{"compound": "orthorhombic Al5Cu4Sr2", "space_group": "Fmmm", "method": "r2SCAN meta-GGA", "EFG tensor eigenvalue V_zz for Sr [×10²¹ V/m²]": 4.25, "EFG asymmetry (Sr)": 0.02, "Sr quadrupolar coupling magnitude [MHz]": 31.4, "highest Sr NQR frequency [MHz]": 5.23, "EFG tensor eigenvalue V_zz for Cu [×10²¹ V/m²]": -1.92, "EFG asymmetry (Cu)": 0.63}
{"compound": "C15 Rh2Y", "method": "r2SCAN meta-GGA", "EFG tensor eigenvalue V_zz for Y [×10²¹ V/m²]": 0.00, "EFG tensor eigenvalue V_zz for Rh [×10²¹ V/m²]": -5.54, "EFG asymmetry (Rh)": 0.00}
{"compound": "hexagonal S2SnTa", "space_group": "P63/mmc", "method": "r2SCAN meta-GGA", "EFG tensor eigenvalue V_zz for S [×10²¹ V/m²]": 1.98, "EFG asymmetry (S)": 0.00, "S quadrupolar coupling magnitude [MHz]": 3.32, "highest S NQR frequency [MHz]": 1.66}
{"compound": "tetragonal Ag8BaIn4", "space_group": "I4/mmm", "method": "r2SCAN meta-GGA", "EFG tensor eigenvalue V_zz for Ba [×10²¹ V/m²]": 1.78, "EFG asymmetry (Ba)": 0.00, "Ba quadrupolar coupling magnitude [MHz]": 10.2, "highest Ba NQR frequency [MHz]": 5.09, "EFG tensor eigenvalue V_zz for In [×10²¹ V/m²]": -4.90, "EFG asymmetry (In)": 0.04}
{"compound": "orthorhombic Eu2S4Sn", "space_group": "Pbam", "method": "r²SCAN+rVV10", "EFG tensor eigenvalue V_zz for Eu [×10²¹ V/m²]": -8.55, "EFG asymmetry (Eu)": 0.36, "Eu quadrupolar coupling magnitude [MHz]": 187, "highest Eu NQR frequency [MHz]": 54.7, "EFG tensor eigenvalue V_zz for Sn [×10²¹ V/m²]": -10.4, "EFG asymmetry (Sn)": 0.31}
{"compound": "triclinic F6H3OV", "space_group": "P-1", "method": "r²SCAN+rVV10", "EFG tensor eigenvalue V_zz for V [×10²¹ V/m²]": -0.33, "EFG asymmetry (V)": 0.29, "V quadrupolar coupling magnitude [MHz]": 0.413, "highest V NQR frequency [MHz]": 0.088, "EFG tensor eigenvalue V_zz for O [×10²¹ V/m²]": -15.0, "EFG asymmetry (O)": 0.03}
{"compound": "rhombohedral Br8CrCsZn2", "space_group": "R-3", "method": "r²SCAN+U+rVV10", "EFG tensor eigenvalue V_zz for Cs [×10²¹ V/m²]": 6.87, "EFG asymmetry (Cs)": 0.00, "Cs quadrupolar coupling magnitude [MHz]": 0.570, "highest Cs NQR frequency [MHz]": 0.122, "EFG tensor eigenvalue V_zz for Zn [×10²¹ V/m²]": -3.48, "EFG asymmetry (Zn)": 0.00}
{"compound": "monoclinic InTe3YZn", "space_group": "P21/m", "method": "r²SCAN+rVV10", "EFG tensor eigenvalue V_zz for In [×10²¹ V/m²]": 2.34, "EFG asymmetry (In)": 0.15, "In quadrupolar coupling magnitude [MHz]": 43.7, "highest In NQR frequency [MHz]": 7.27}
{"compound": "monoclinic Br8CeK2Pb", "space_group": "P2/m", "method": "r²SCAN+rVV10", "EFG tensor eigenvalue V_zz for K [×10²¹ V/m²]": 1.14, "EFG asymmetry (K)": 0.87, "K quadrupolar coupling magnitude [MHz]": 1.66, "highest K NQR frequency [MHz]": 0.928, "EFG tensor eigenvalue V_zz for Pb [×10²¹ V/m²]": -34.4, "EFG asymmetry (Pb)": 0.25}
{"compound": "rhombohedral Ag2BaGa", "space_group": "R-3m", "method": "r2SCAN meta-GGA", "EFG tensor eigenvalue V_zz for Ga [×10²¹ V/m²]": 4.77, "EFG asymmetry (Ga)": 0.00, "Ga quadrupolar coupling magnitude [MHz]": 19.7, "highest Ga NQR frequency [MHz]": 9.87}
{"compound": "tetragonal Cl8CsRbTl2", "space_group": "I-4", "method": "r²SCAN+rVV10", "EFG tensor eigenvalue V_zz for Cs [×10²¹ V/m²]": 0.36, "EFG asymmetry (Cs)": 0.00, "Cs quadrupolar coupling magnitude [MHz]": 0.030, "highest Cs NQR frequency [MHz]": 0.006, "EFG tensor eigenvalue V_zz for Rb [×10²¹ V/m²]": 0.30, "EFG asymmetry (Rb)": 0.00}
{"compound": "tetragonal CoO6PtSn", "space_group": "P42nm", "method": "r²SCAN+U", "EFG tensor eigenvalue V_zz for Co [×10²¹ V/m²]": 17.8, "EFG asymmetry (Co)": 0.10, "Co quadrupolar coupling magnitude [MHz]": 181, "highest Co NQR frequency [MHz]": 38.6, "EFG tensor eigenvalue V_zz for Sn [×10²¹ V/m²]": 8.06, "EFG asymmetry (Sn)": 0.31}